Within OFR2, AgBr4Fr2I2Lu (I4/mmm) (remark: doubtful: the cell and its end members may not have kept one structure) is found to have an energy of mixing from Fr2LuAgBr6 and Fr2LuAgI6 in the Fm-3m structure of 6.832 meV/atom.